Calculated properties

Compound	Symmetry	Functional	Result
Ag₄BN₂Cl	P4/mmm	PET-OMAD-S (machine-learned potential)	V/N 15.4 Å3/atom
body-centered cubic gold	-	DFT (r2SCAN)	electronic DOS in a window of about ±0.2 eV centered on the Fermi energy 0.272 states/eV per atom; mean Fermi speed 14.63 10⁵ m/s